Th-Pd-Al compound ThPdAl₃ (I4mm)
functional: r²SCAN
net moment: 0.00 μB/atom

iron zinc carbide Fe₃ZnC (R3̄m)
functional: r²SCAN
shear modulus: 93 GPa
Young's modulus: 234 GPa

Ru-Pt compound RuPt₈ (I4/mmm)
functional: r²SCAN
net moment: 0.62 μB/atom

Cu2SnSe2S (Cc), (13-1) surface
functional: r²SCAN
surface energy: 0.33 J/m2

zinc-blende gallium antimonide (F4̄3m)
functional: HSE06, intrinsic part, bands filled at 300 K
spin Hall conductivity in HSE06: 0 ħ/e S/cm
spin Hall conductivity in HSE06 with the spin along its own flow: 0 ħ/e S/cm

Sr6YGa(BO3)6 (R-3)
functional: harmonic phonons in HSE06 (as a correction to r2SCAN's)
root-mean-square displacement of Sr along one axis at 298 K by HSE06: 0.087 Å
mean frequency of Sr's vibrations by HSE06: 133 cm⁻¹

β-Ge3N4 (P63/m)
functional: Boltzmann equation in r2SCAN
share of the lattice thermal conductivity that is tunnelling between modes at 300 K by the Boltzmann equation in r2SCAN: 0.30 %
ratio of the best direction's lattice thermal conductivity to the worst's at 300 K by the Boltzmann equation in r2SCAN: 2.72
lattice thermal conductivity in its worst direction at 300 K by the Boltzmann equation in r2SCAN: 38.39 W/(m K)
mean width of the phonons, as a share of their frequency, at 300 K by the Boltzmann equation in r2SCAN: 0.22 %
mean lattice thermal conductivity at 300 K by the Boltzmann equation in r2SCAN: 60.35 W/(m K)
mean lattice thermal conductivity in r2SCAN at 300 K in grains of 20 nm: 13.52 W/(m K)

Mg-Pt-Ga compound MgPt₃Ga₃ (Ia3̄d)
functional: r²SCAN
bulk modulus: 152 GPa

F12 Ge1 S2 (Pnnm)
functional: HSE06
calculated least direct gap: 7.25 eV

silver zinc indium telluride AgZn₂InTe₄ (I4̄), temperature: 600, bands: hse06, carriers: electrons, doping: 19
functional: derived from AMSET without the carriers' screening of phonons (r2SCAN's bands fitted to HSE06's, with spin-orbit coupling), and from the phonons' Boltzmann equation (r2SCAN+rVV10)
peak figure of merit with electrons at 600 K for the lattice scaled from 300 K: 0.195

GaSiS3 (P-31m)
functional: r2SCAN+rVV10
net moment: 0.00 μB/atom

lanthanum palladium phosphide LaPdP (P6₃/mmc)
functional: r²SCAN
share of the positive part of the expansion at 300 K that modes with a negative Grüneisen parameter cancel, by r2SCAN: 0.00 %
mean linear thermal expansion at 300 K in the full quasi-harmonic approximation by r2SCAN: 11.1 10⁻⁶/K

magnesium cadmium selenide MgCd₂Se₃ (Imm2)
functional: HSE06
calculated band gap: 2.11 eV

cesium cadmium arsenide CsCd₄As₃ (P4/mmm), (103) face
functional: r²SCAN
surface energy: 0.32 J/m2

Zn3In2Te6 (C2)
functional: HSE06
calculated least direct gap: 1.77 eV

F1 Li2 Ni1 O2 (C2/m)
functional: r2SCAN+U
shear modulus: 74 GPa
Young's modulus: 182 GPa

erbium nickel silicide ErNi₂Si₂ (I4/mmm), (001) face, non-spin-polarized
functional: r²SCAN
surface energy: 1.95 J/m2

spinel MgSc₂Te₄, temperature: 300
functional: Boltzmann equation in PET-MAD, on a structure that the potential relaxed and DFT didn't
share of the lattice thermal conductivity that is tunnelling between modes at 300 K by the Boltzmann equation in a learned potential: 3.93 %
share of the heat-carrying phonons' scattering that is by four-phonon collisions at 300 K by the Boltzmann equation in a learned potential: 7.3 %
free path beyond which half of the heat is carried at 300 K by the Boltzmann equation in a learned potential: 84.9 nm
lattice thermal conductivity along a at 300 K by the Boltzmann equation in a learned potential: 4.19 W/(m K)
lattice thermal conductivity along b at 300 K by the Boltzmann equation in a learned potential: 4.19 W/(m K)
lattice thermal conductivity along c at 300 K by the Boltzmann equation in a learned potential: 4.19 W/(m K)

telluronevskite (Bi₃TeSe₂)
functional: r2SCAN+D4
net moment: 0.00 μB/atom

Mn-Fe-Ga compound MnFeGa (P6₃/mmc)
functional: time-dependent r2SCAN
main peak of electron energy loss by TDDFT: 19.5 eV

lead zinc tantalum oxide Pb₃ZnTa₂O₉ (Cm)
functional: HSE06, on the structure from r2SCAN, of the electrons alone, at long wavelengths
birefringence in HSE06: 0.052
refractive index in HSE06: 2.301

lithium vanadyl phosphate (Pnma)
functional: r2SCAN+U
largest atomic moment: 0.73 μB
magnetisation: 0.00 T
lead of parallel spins over the best other order: -2 meV per magnetic atom

magnesium zinc phosphide Mg₂ZnP₂ (P3m1)
functional: r2SCAN+rVV10
shear modulus: 37 GPa
Young's modulus: 94 GPa

cristobalite-type boron arsenate
functional: G₀W₀@r2SCAN
calculated excess of the least direct gap over the band gap by G0W0, before the exciton: 0.45 eV